{"compound": "La₂MoN₂O₂", "space_group": "P6̄m2, hexagonal", "system": "pressure: 1.5 GPa", "method": "DFT-PBEsol", "lattice constant a [Å]": 3.471, "lattice constant c [Å]": 9.848, "density [g/cm³]": 7.012, "mean distance to the nearest neighbour [Å]": 2.204, "shortest distance from N to its first shell of neighbours [Å]": 2.004, "longest distance from N to its first shell of neighbours [Å]": 2.859}